Computed values

crystal & space group & case & theory & remark & formation energy E_f [eV] \\
\hline
CdHg₂Te₄Zn & I-4, tetragonal & Cd_Zn⁰ defect, vs. pure elements, 32 atoms/cell & DFT (PBEsol) & - & 0.1 \\
NbO₈Ti₃ & Pmm2, orthorhombic & V_O⁰ defect (site 6 of 6), vs. pure elements, 24 atoms/cell & r2SCAN meta-GGA & - & 5.6 \\
In2Ga4P3Sb3 & Pmm2 & neutral Sb vacancy (site 2 of 2), 24-atom cell, from the pure elements & PBE+D4 & doubtful: it includes the strain energy of another functional's geometry & 1.7 \\
MoSe₄Ta & P-6m2, hexagonal & V_Mo⁰ defect, vs. pure elements, 24 atoms/cell & rev-vdW-DF2 & - & 5.1 \\